With r²SCAN+rVV10, we obtain for the etch step *Al + *NH + HF(g) + HF(g) → *Al-F + *NH-H + HF(g) (HF splitting its H-F bond over Al and NH, with a second HF as the proton's relay) on AlN(10-10), with one F on each top Al and one H on each top N (0.93 nm² cell) (remark: the product has a lower form) a d(Al–F) of the new bond in the product of 1.75 Å and a d(N–H) of the new bond in the product of 1.04 Å.